BiSiTe3 (R-3) | r2SCAN with spin-orbit coupling | spin splitting at the valence edge in r2SCAN 0.000 meV | Rashba coefficient of the valence edge in r2SCAN 0.00 eV Å | spin splitting at the conduction edge in r2SCAN 0.000 meV | Rashba coefficient of the conduction edge in r2SCAN 0.00 eV Å | valley splitting of the valence edge in r2SCAN 0.000 meV
WSeBr4 (Cc) | r2SCAN with spin-orbit coupling | spin splitting at the valence edge in r2SCAN 86 meV | spin splitting at the conduction edge in r2SCAN 91 meV | Rashba coefficient of the conduction edge in r2SCAN 0.37 eV Å | share of the conduction edge's spins on one axis in r2SCAN 100 % | overall share of the conduction edge's spins on one axis in r2SCAN 94 %
demicheleite-(I) (bismuth sulfoiodide) (Pnma) | r2SCAN with spin-orbit coupling | spin splitting at the valence edge in r2SCAN 0.000 meV | Rashba coefficient of the valence edge in r2SCAN 0.00 eV Å | spin splitting at the conduction edge in r2SCAN 0.000 meV | Rashba coefficient of the conduction edge in r2SCAN 0.00 eV Å | valley splitting of the valence edge in r2SCAN 0.000 meV
KBaInBr4 (I212121) | r2SCAN with spin-orbit coupling | spin splitting at the valence edge in r2SCAN 14 meV | spin splitting at the conduction edge in r2SCAN 3 meV | valley splitting of the valence edge in r2SCAN 0.000 meV